First-principles data

α-cristobalite SiO₂(101) surface with a single-silanol density of 4.9 nm⁻², reaction O-VOCl2* + NH3 → O-VOCl(NH2)* + HCl (co-reactant's ligand exchange; following O-H* + VOCl3 → O-VOCl2* + HCl; the grafted V is bonded to one O of the surface), periodic surface cell, 1.63 nm² by HSE06-D3(BJ)//r²SCAN+rVV10 (remark: not checked against measurements) -> binding energy before reaction (negative if bound) -0.88 eV, net reaction energy including product desorption, from separated reactants to separated products 0.50 eV, energy of reaction from isolated reactants to isolated products, at the best site identified 0.35 eV, ΔE_rxn from the separated reactants to the adsorbed products, prior to desorption -0.01 eV, desorption energy of the gaseous product 0.51 eV
Ge-O bond scission in GeF₃-OSi(OH)₃ (Ge silicate cluster model) by aqueous HF in the presence of H₃O⁺, reactants plus 3 explicit H2O, preformed etchant complex conc. 1 M, associative mechanism by PBE0-D3(BJ)/SMD//B3LYP-D4 (remark: this method missed its lab check) -> Gibbs energy change ΔG for forming the prereaction complex from the separated reactants at 25 °C 16.3 kJ mol⁻¹, Gibbs free energy at 25 °C of adduct intermediate Int1 referenced to the infinitely separated reactants -15.1 kJ mol⁻¹, ΔG_TS2 relative to the free reactants (Ge-O bond forming, T = 25 °C) 8.4 kJ mol⁻¹, Gibbs energy ΔG of the 2nd intermediate (addition complex) relative to the infinitely separated reactants at 25 °C -15.1 kJ mol⁻¹, Gibbs free energy change at 25 °C from the isolated reactants to the third transition state (transfer of hydrogen) -11.7 kJ mol⁻¹, ΔG(separated reactants → adduct IM3) at 25 °C -16.7 kJ mol⁻¹
Ge on Ga's site with added H near the interface of Al2O3 on cation-terminated In0.5Ga0.5As(001), In₀.₅Ga₀.₅As side, 3.6 Å from interface 1, i.e. the upper (001) face of In₀.₅Ga₀.₅As with cation termination meeting Al₂O₃ by DFT-HSE06 (remark: one site in one model; the passivant doesn't stay bonded at the defect; includes a wider rearrangement of the stack; not checked against measurements) -> H binding energy, EF at the valence band top of In₀.₅Ga₀.₅As, reference interstitial H 7.3 Å into In₀.₅Ga₀.₅As, positive when bound 0.28 eV, energy to release H into an interstitial site 7.3 Å into In₀.₅Ga₀.₅As, Fermi level mid-gap in In₀.₅Ga₀.₅As 0.28 eV, Eb (positive = bound) vs. H_i at 7.3 Å depth in In₀.₅Ga₀.₅As, EF = E_CBM of In₀.₅Ga₀.₅As 0.28 eV
In₂O₃ in the amorphous phase, O atom (bonded to 4 In; 3.75 Å from the defect) at interstitial H (charge +1; as a hydroxyl; nearest metals In at 2.5 Å, In at 2.6 Å, In at 2.7 Å, In at 2.8 Å and In at 2.9 Å) by LAK on r²SCAN geometries (remark: such values missed their lab check; a learned potential made the glass) -> ¹⁷O NMR quadrupolar coupling parameter C_Q 3.00 MHz
clean wurtzite ZnO(101̄0), Si atom (in C4H12NSi; bonded to 2 H and N, and to O of the surface) of the adsorbed product of the step SiH2(NEt2)2 → SiH2(NEt2)* + NEt2*, θ = 0.75 nm⁻² by HSE06 ΔSCF on r²SCAN+rVV10 geometries (remark: its lab check passed, but had no case like this; the product may have lower forms) -> Si 2p3/2 BE (vs. E_vac of the adsorbate-free surface, one-point calibration to experiment) 107.00 eV
H₂ adsorbed on Ru/Si-terminated CsCl-type RuSi(110) precovered with 14.4 Si per nm², cell cross-section 0.97 nm^2 by rev-vdW-DF2 -> q_Bader(ads) -0.01 e, adsorption-induced work function change 0.00 eV, highest harmonic vibrational frequency of the adsorbate 4264 cm^-1
substitutional Sc at a site 3.9 Å below the Pd(100) surface by rev-vdW-DF2 -> z(Sc) − z(top atoms of clean surface) -3.85 angstrom, displacement Δr of Sc from its nominal lattice site 0.03 angstrom, minimum Sc–Pd interatomic distance 2.75 angstrom, Sc Bader charge 1.53 e, Δr_max (host atoms) 0.07 angstrom
amorphous indium-zinc oxide (2:1 In:Zn), In atom (bonded to 5 O; 3.04 Å from the defect) at interstitial H (charge +1; as a hydroxyl; nearest metals In at 2.5 Å, In at 2.6 Å, Zn at 2.7 Å, In at 2.8 Å and Zn at 2.9 Å) by LAK on r²SCAN geometries (remark: such values missed their lab check, which had only other elements; a learned potential made the glass; the sign means little, as η is near 1) -> ¹¹⁵In C_Q -115 MHz
InGaZnO4 (P2/m), Li on Zn's site next to Mg on Zn's site, Ga and Zn ordered in rows, charge 0, spin 1/2, about C1 symmetry, nucleus: Zn with 4 O at 1.97 to 2.03 Å, 2.03 Å from the atom with the most spin by DD-PBE0 on HSE06 geometries -> ⁶⁷Zn electric quadrupole coupling e²qQ/h 13.4 MHz, atomic spin population (Voronoi partitioning) -0.001 electrons
F-decorated V_N near the interface between SiO₂ and the polar GaN surfaces, 3.9 Å from the SiO₂/Ga-face GaN(0001) interface (interface 1), on the GaN side by TASK (remark: one site in one model; shallow levels aren't counted) -> most stable defect charge state with the Fermi energy at the valence-band maximum of GaN 2 e, stable charge state at the CBM of GaN 0.00 e
Si(100)-(2×1), with one H on each dimer atom, C atom (in C9H17N2Zr; bonded to H, 2 C and Zr; one of 5 alike) of the adsorbed product of the step Si-H* + ZrCp(NMe2)3 → Si-Zr(C5H5)(NMe2)2* + HNMe2, coverage 0.85 per nm² by PBEsol ΔSCF on r²SCAN+rVV10 geometries (remark: its lab check passed, but had no case like this; the product may have lower forms) -> C 1s BE (vs. E_vac of the adsorbate-free surface, one-point calibration to experiment) 289.74 eV
CoAl (Pm3̄m), interstitial bromine atom, at 1 bar Br₂, assuming no compound formation by r²SCAN+rVV10 on rescaled r²SCAN geometries (remark: not checked against measurements; run without spin, though r2SCAN would give the crystal moments; the small cell strains the interstitial, raising its energy) -> log10 of the equilibrium concentration of dissolved Br in atoms per host atom at 100 °C -145.5, log10 of the equilibrium concentration of dissolved Br in atoms per host atom at 400 °C -82.7, log10 of the equilibrium concentration of dissolved Br in atoms per host atom at 800 °C -53.5
Hf/Re(0001) (single adatom) by RPBE (remark: the same calculation in r2SCAN+rVV10 missed its lab check on barriers) -> Ed (hopping, easiest direction) 0.254 eV
C2H4 adsorbed on bare GaAs(110), coverage 0.74 per nm², intact by ωB97M-V//r²SCAN+rVV10 (remark: the same calculation in r2SCAN+rVV10 missed its lab check) -> adsorbate binding energy Eb (more negative = stronger binding) -0.53 eV
alpha-Al₂O₃, substitutional calcium on the aluminum site adjacent to substitutional carbon on the oxygen site, charge -1, spin 1, about C1 symmetry, nucleus: Al with 5 O at 1.86 to 2.01 Å and 1 C at 1.94 Å, 1.94 Å from the atom with the most spin by PBEsol on HSE06 geometries (remark: the isotropic part lacks core polarization) -> ²⁷Al Fermi contact coupling A_iso 25.8 MHz, axial part b of the aluminum-27 hyperfine interaction (A∥ = A_iso + 2b) 4.87 MHz
clean m-HfO₂(001), etch step CH2F2(g) → CH2F (on 1 Hf and 1 O) + F (on 2 Hf), with the surface's Hf-O parted (CH2F2 breaking its C-F bond), 1.06 nm^2 surface supercell by transition-state theory on r²SCAN+rVV10 (remark: not checked against measurements; the surface is metastable, as it has a lower form) -> log10 of the rate per vacant site in s⁻¹ for barrier crossing from the gas phase, 1 Torr and 250 °C -0.7, log10 of the rate per vacant site in s⁻¹ for barrier crossing from the gas phase, 1 Torr and 600 °C 0.4, log10 of the rate constant (s⁻¹) from the adsorbed state at 25 °C -4.1, log10 of the rate constant (s⁻¹) from the adsorbed state at 250 °C 2.9, log10 of the rate constant (s⁻¹) from the adsorbed state at 600 °C 6.7
diamond-cubic Ge (Fd-3m), Ga on Ge's site next to Si on Ge's site, at the measured lattice, charge -1, C3v symmetry, local vibrational mode: the 2nd highest of 2, 2-fold degenerate by DFT-r2SCAN -> isotopic shift Δν in the harmonic approximation (³⁰Si relative to ²⁸Si at the Si atom of the defect) -10.0 cm^-1
β-Ga₂O₃ (C2/m), substitutional zinc on the gallium site adjacent to substitutional iron on the gallium site, charge +2, spin 3, on the Ga site with 4 O at a mean 1.84 Å and the Ga site with 6 O at a mean 2.00 Å, about C1 symmetry, nucleus: O with 3 Ga at 1.87 to 2.04 Å, 5.77 Å from the atom with the most spin by DFT-HSE06 (remark: the ground state is unsure; the sign means little, as η is near 1) -> oxygen-17 quadrupole coupling constant (QCC) 0.71 MHz, nuclear quadrupole coupling asymmetry η 0.92
AlN(0001) with 75% of a monolayer of F, counted per top Al atom, recoil ejection of AlF from the surface, outward-normal kick to the whole AlF group incl. shared ligands, 3 Al-N, 1 Al-F and 1 F-Al bonds to the surface, Al 1.69 Å below the highest atom, 1.00 nm² cell, 0 K by DFT-r2SCAN -> mean Bader charge on the bonded Al neighbors before the kick 2.43 e, mean Bader charge on the bonded F neighbors before the kick -0.90 e, mean Bader charge on the bonded N neighbors before the kick -2.36 e
reaction SiH3N(CH3)2* → N(CH3)2* + SiH3* on Si-terminated CoSi2(111) precovered with 4.0 (Cp) per nm², cell cross-section 1.49 nm^2 by harmonic transition-state theory on optB88-vdW//rev-vdW-DF2 (remark: the same calculation in rev-vdW-DF2 missed its lab check on clean surfaces' barriers; the layer has a lower arrangement that the search missed; the barrier may be too high, as the path starts above the reactants' lowest state; the barrier may be too low, as DFT didn't follow the whole path; may be too fast, as any rise to the separated fragments isn't counted) -> log₁₀ of the reaction probability per gas-surface collision at 300 °C, without blocking by the layer -20.2
the second transition state in the aqueous cleavage of the Al-O bond of AlCl2(H2O)-OAl(OH)2(H2O) (a cluster model of Al2O3) by H2O2 (keeping its O-O bond), 3 further explicit waters, etchant at 1 mol/L, a path on which the metal first binds the new group; at this point: Al-O breaks by ωB97M-V/SMD//B3LYP-D4 -> Wiberg bond order between the central Al and the leaving O 0.13, intrinsic atomic orbital (IAO) charge on the Al center 1.21 e, leaving-oxygen IAO charge -0.88 e
periclase (MgO), substitutional gold on the magnesium site, charge +1, spin 1, about Oh symmetry, nucleus: Mg with 6 O at 2.07 to 2.14 Å, 3.02 Å from the atom with the most spin, mean of 12 alike by DFT-HSE06 (remark: the isotropic part lacks core polarization) -> isotropic hyperfine constant a(²⁵Mg) 0.47 MHz, axial component b of the ²⁵Mg hyperfine tensor (A∥ = A_iso + 2b) -0.09 MHz
an intermediate of the gas-phase ligand exchange Rh(EtCp)(CO)2 + AlH3 → RhH(CO)2 + AlH2(EtCp), singlet, with both the old and the new bonds by ωB97M-V//ωB97X-D3(BJ) (remark: not checked against measurements) -> relative enthalpy ΔH at 298 K (isolated reactants taken as zero) -52.3 kJ mol⁻¹
surface-bound SiF₃CH₃ on (210)-oriented HfSi (silicon termination, axial lengths b < c < a) by rev-vdW-DF2 (remark: this method missed its lab check) -> adsorption energy ΔE_ads (exothermic negative) -0.57 eV, energy of formation from CH₄(g), SiH₄(g), HF(g) and H₂(g) -4.43 eV